When a (100) slab of Ge₂O₆Sn (C2/c) (terminated by O over Sn, from the bulk band edges) is calculated with hybrid DFT (HSE06), the ionization potential (IP) is 9.61 eV.
We ran hybrid DFT (HSE06) on the (31-3) surface of MgHgS2 (Cm) (ending in MgHgS2 over MgHgS2, from the bulk band edges) and found that its ionization potential (IP) is 6.46 eV.
When a (010) slab of wurtz-stannite Cu₂MgS₄Si (terminated by 2 S over 2 Cu, from the bulk band edges) is calculated with DFT (r2SCAN), the ionization potential (IP) is 5.25 eV.
We ran DFT (r2SCAN) on a (210) slab of K₂InCl₅·H₂O (Pnma) (terminated by H over KClO, from the bulk band edges) and found that its ionization potential (IP) is 7.03 eV.
When the (100) surface of Ru2Ge3 (P-4c2) (ending in Ge over Ge and 2 Ru, from the bulk band edges) is calculated with DFT (r2SCAN), the ionization potential (IP) is 4.61 eV.
When a (101) slab of stannite Cu₂SiTe₄Zn (I4̄2m) (terminated by half a plane of Zn over Te, from the bulk band edges) is calculated with r²SCAN+rVV10, the ionization potential (IP) is 4.82 eV.
When a (011̄1) slab of Ba₅V₅O₁₄ (barium vanadium oxide) (P3̄m1) (terminated by Ba over O, from the bulk band edges) is calculated with DFT (r2SCAN), the ionization potential (IP) is 2.02 eV.
When a (111̄) slab of ordered ZnSiSb₀.₅As₁.₅ (C2) (terminated by ZnSiSbAs over SiAs, from the bulk band edges) is calculated with DFT (r2SCAN), the ionization potential (IP) is 5.08 eV.
When the (211) surface of Mg3ZnSe4 (P-43m) (ending in half a plane of Mg2Se2 over MgZnSe2, from the bulk band edges) is calculated with hybrid DFT (HSE06), the ionization potential (IP) is 7.27 eV.
When the (11-20) surface of CdAlSbSe (R3m) (ending in CdAlSbSe over CdAlSbSe, from the bulk band edges) is calculated with r²SCAN+rVV10, the ionization potential (IP) is 5.22 eV.
When a (101) slab of lutetium pyrosilicate (P4₃2₁2) (terminated by O over O, from the bulk band edges) is calculated with DFT (r2SCAN), the ionization potential (IP) is 7.63 eV.
We ran r²SCAN+rVV10 on a (0001) slab of 3R-niobium disulfide (terminated by S over Nb, from the bulk band edges) and found that its ionization potential (IP) is 6.26 eV.
When a (101̄1) slab of K₂SrNb₆Cl₁₈ (potassium strontium niobium chloride) (R3̄) (terminated by Cl over 2 Cl, from the bulk band edges) is calculated with hybrid DFT (HSE06), the ionization potential (IP) is 5.35 eV.
When a (001) slab of Sc-V-Pt-Sn compound ScVPt₂Sn₂ (Pmn2₁) (terminated by Pt over ScVSn₂, from the bulk band edges) is calculated with DFT (r2SCAN), the ionization potential (IP) is 4.23 eV.
When the (10-11) surface of Ba2SrO3 (P-3m1) (ending in half a plane of Ba over O and Sr, from the bulk band edges) is calculated with DFT (r2SCAN), the ionization potential (IP) is 3.13 eV.
When a (010) slab of wilhelmkleinite (As₂Fe₂H₂O₁₀Zn) (terminated by OH (out of FeAsO₃H) over O, FeAsO₂ (out of FeAsO₃H), O, Zn, O and FeAsO₃H, from the bulk band edges) is calculated with hybrid DFT (HSE06), the ionization potential (IP) is 11.13 eV.